Simulation summary

Crystal; Symmetry; System; Method; Volume [Å^3/atom]
dinickel germanide; #194; +2% biaxial strain parallel to (0001); MS-PBEl; 11.8
Ti3CuAl2; P4/mmm; -; r2SCAN+SOC; 15.4
GaRhRuTa; #216; -; TPSS; 14.8
Cd3Hg3S2Se2Te2; #8; -; r2SCAN+rVV10; 29.3
ordered CdS0.25Se0.75; #160; -; MACE-MPA-0 (machine-learned potential); 29.2
HfIn3N4; #221; -; GFN1-xTB (tight binding); 14.6
ordered In0.75Al0.25P; #160; -; GGA-PBEsol; 24.1
Ga3P2Sb; #8; -; GGA-PBEsol; 22.7
PbGe2Te3; Cm; -; HSE; 30.7
AgMgNaS4Sn; #82; under uniaxial strain of +0.8% in the [001] direction; r²SCAN; 24.9
BaPbLu4O8; Amm2; +3% biaxial strain in the (001) plane; GGA-PBEsol; 15.0
ordered Sc0.75Ga0.25N; #12; -; SOGGA; 10.7
Sc3CoAl3Ge2; P-62m; +1.5% biaxial strain in the (10-10) plane; HSE; 17.1
CuV; #65; -; PET-OMAD-S (machine-learned potential); 12.3
Pt3S2Se3Te; #8; -; rVV10; 21.8
Al2Sb2Sr; #166; -; GGA-PBEsol; 29.6